First-principles data

At the LDA level, Cu2PBr in P-6m2 (remark: doubtful: it includes the strain energy of another functional's geometry) shows a ΔE_f of 0.1 eV per atom.
At the PBEsol level, FeNiB2 in Imma shows a ΔE_f of -0.4 eV per atom.
At the r2SCAN level, AlB2N2Sb in Cm (remark: doubtful: it includes the strain energy of another functional's geometry) shows a ΔE_f of -0.2 eV per atom.
At the PBE level, AgZnSi in P-6m2 shows a ΔE_f of 0.2 eV per atom.
At the PBE level, AgAuSSe in R3m (remark: doubtful: it includes the strain energy of another functional's geometry) shows a ΔE_f of 0.1 eV per atom.
According to LDA, In4TeSe2S in P3m1 has a ΔE_f of -0.4 eV per atom.
At the MACE-MPA-0 (machine-learned potential) level, TiMo7 in C2/m shows a ΔE_f of -0.1 eV per atom.
At the MACE-MPA-0 (machine-learned potential) level, Zr2GeSiSe8 in Pmmm shows a ΔE_f of -0.6 eV per atom.
At the SevenNet-0+D3(BJ) (machine-learned potential) level, ordered In0.5Ga0.5S0.25Se0.75 in P3m1 shows a ΔE_f of -0.5 eV per atom.
At the PBEsol level, AgHg2GaS4 in Pmn21 shows a ΔE_f of -0.3 eV per atom.
According to PBEsol, CdSnS2 in R-3m has a ΔE_f of -0.5 eV per atom.
At the r2SCAN level, wurtzite aluminum arsenide in P63mc shows a ΔE_f of -0.6 eV per atom. Experimentally, AlAs (F-43m) has a formation enthalpy of -27 kcal/mol.
At the LDA level, MoReS4 in P-6m2 (remark: doubtful: it includes the strain energy of another functional's geometry) shows a ΔE_f of -0.8 eV per atom.
According to PBEsol, CV2 in P-3m1 has a ΔE_f of -0.5 eV per atom. In the lab, CV2 (phase not stated) shows a formation enthalpy of -146 kJ/mol (298 K).
At the PBE level, HoCo2Sb2 in I4/mmm shows a ΔE_f of -0.4 eV per atom.
At the PBE level, Cs2TlNiF6 in Fm-3m shows a ΔE_f of -2.2 eV per atom.